Computed values

Task: estimate the PBEsol ΔSCF on r²SCAN+rVV10 geometries result for a Cl atom (in Cl3Ti; bonded to Ti; Cl-Ti 2.22 Å) of reacted TiCl4 (split into Cl3Ti (on Al and O) and Cl (on Al)) on clean a-Al2O3 slab (0.90 nm⁻² coverage) (remark: not checked against measurements; one small patch, and a learned potential made the glass; other products may be lower).
Answer: core-level Cl 2p3/2 binding-energy shift (relative to Cl bonded to Ti in gaseous TiCl4) -1.18 eV

Q: What does HSE06 ΔSCF on r²SCAN+rVV10 geometries give for a Cl atom (in a molecule with no bond to the surface; bonded to Si; accepting 2 H bonds from O) of intact adsorbed SiMe3Cl on a-SiO2 functionalized with OH at 4.1 groups/nm² (0.69 nm⁻² coverage) (remark: not checked against measurements; one small patch, and a learned potential made the glass; the surface is metastable, as it has a lower form)?
A: The core-level Cl 2p3/2 binding-energy shift (relative to Cl bonded to Si in gaseous SiMe3Cl) is 0.10 eV.

Q: What does RPBE ΔSCF on r²SCAN+rVV10 geometries give for a Cl atom (bonded to Si) of intact adsorbed SiCl4 on Ru(0001) (clean surface) (0.99 nm⁻² coverage) (remark: not checked against measurements; at best metastable, as a reacted form is lower; a charge-transfer final state, so the main line may lie higher)?
A: The core-level Cl 2p3/2 binding-energy shift (relative to Cl bonded to Si in gaseous SiCl4, after adding the adsorbate-free surface's work function) is -1.12 eV.